| formula | case | theory | remark | result |
|---|---|---|---|---|
| cubic Y2O3 | fluorine-for-oxygen substitution | DD-RSH-CAM | a lower state may be missing; this method missed its lab check on levels | emission width at 300 K (hole capture at charge 0) 0.72 eV |
| wurtzite GaN with B on 4.17% of the cation sites | (0001) film at -2% biaxial strain, one quasi-random Ga46B2N48 cell | r²SCAN | not checked against measurements | lattice constant a 3.094 Å; lattice constant c 5.193 Å |
| β-Si3N4(0001) surface with OH and NH densities of 6.0 and 6.0 nm⁻², respectively | bis(ethylcyclopentadienyl)ruthenium adsorbed on a full inhibitor layer of (dimethylamino)trimethylsilane (bound by SiMe3(NMe2) + H* → SiC3H9* + C2H7N; 2.0 per nm²), less one molecule per cell,, 1.50 nm² cell, gas at 10 Pa | transition-state theory on ωB97M-V//r2SCAN+rVV10 | not checked against measurements; the slab has a lower form; with estimated vibrations | log10 of the equilibrium fractional coverage by the intact molecule, ignoring reactions (250 °C) -3.3 |
| the gas-phase dissociative ionization e⁻ + In(acac) → In⁺ + acac + 2 e⁻ | acac: acetylacetonato | r2SCAN-D4//ωB97X-D3(BJ) | not checked against measurements | thermochemical threshold energy at 0 K 9.78 eV |
| transition state of the gas-phase reaction CoCp(CO)2 + Si(NH2)4 → Co(NH2)(CO)2 + Si(NH2)3(cyclo[CHCHCHCHCH]) | triplet path; second reactant: a molecular model of an amino group; surface modeled: silicon nitride | ωB97X-D3(BJ) | another of the model's groups binds in the highest saddle, which may lie too low | Co-C distance (breaking bond) 3.01 Å; Co-C Mayer bond order (breaking bond) 0.06; Si-N distance (breaking bond) 1.80 Å; Si-N Mayer bond order (breaking bond) 0.91; Co-N distance (forming bond) 2.08 Å; Co-N Mayer bond order (forming bond) 0.46 |
| amorphous HfO2 surface with an OH density of 6.7 nm⁻² | reaction C4H12NOSi* + H2 → C4H13NOSi + H* at a full inhibitor layer of bis(dimethylamino)dimethylsilane (bound by SiMe2(NMe2)2 + H* → SiC4H12N* + C2H7N; 1.7 per nm²), 1.19 nm² cell, gas at 10 Pa | transition-state theory on optB88-vdW//r2SCAN+rVV10 | r2SCAN+rVV10 missed its lab check on layers' densities and losses; one patch of a glass that a learned potential made | Arrhenius activation energy of the reaction from the adsorbed state (250 °C) 1.48 eV; log10 of the rate constant of the reaction from the adsorbed state in s⁻¹ (250 °C) -5.5; log10 of the reverse rate constant in s⁻¹ (250 °C) 8.7; Arrhenius activation energy of desorption of the gaseous product (250 °C) 1.62 eV; log10 of the rate constant of desorption of the gaseous product in s⁻¹ (250 °C) 3.7; log10 of the reaction probability per collision (250 °C) -22.4 |
| layered hexagonal Al0.75Sc0.25N alloyed with Ca and Zr (4.17% and 4.17% of the cation sublattice, respectively), flat layers imposed | stress-free, one quasi-random Al32Sc12Zr2Ca2N48 cell | HSE06 on r2SCAN+rVV10 geometries | not checked against measurements | energy relative to the wurtzite phase 95.5 meV per formula unit |
| bare TiN(100) | reaction [C2H5O]* + Mo(PhEt)2 → [C2H5O]Mo(PhEt)* + PhEt (Mo(PhEt)2 = bis(ethylbenzene)molybdenum) at a full inhibitor layer of ethanol (bound by EtOH → C2H5O* + ½ H2; 6.7 per nm²), less one molecule per cell,, 1.78 nm² cell, gas at 10 Pa | transition-state theory on optB88-vdW//r2SCAN+rVV10 | not checked against measurements; an unconfirmed saddle; with estimated vibrations | Arrhenius activation energy of the reaction from the adsorbed state (250 °C) 2.42 eV; log10 of the rate constant of the reaction from the adsorbed state in s⁻¹ (250 °C) -10.5; log10 of the reverse rate constant in s⁻¹ (250 °C) 7.0; log10 of the reaction probability per collision (250 °C) -19.6 |